Calculated properties

Co₅NiAg₂ intermetallic (space group Cm, monoclinic), neutral vacant cobalt site (site 1 of 5), 24-atom cell, from the pure elements
functional: r2SCAN
remark: doubtful: it includes the strain energy of another functional's geometry
E_form: 0.65 eV

In6NAs5 (space group Cm), neutral H interstitial, 36-atom cell, from the pure elements
functional: HSE06
remark: doubtful: it includes the strain energy of another functional's geometry
E_form: 0.09 eV

ScGeSb₃Te₇ (space group P3m1, trigonal), neutral germanium antisite on the tellurium site (site 2 of 7), 36-atom cell, from the pure elements
functional: HSE06
remark: doubtful: it includes the strain energy of another functional's geometry
E_form: 1.62 eV

Ga₅AlAs₂Sb₄ (space group Cm, monoclinic), neutral gallium antisite on the arsenic site (next to 4 Ga), 36-atom cell, from the pure elements
functional: SevenNet-l3i5 (machine-learned potential)
E_form: 0.94 eV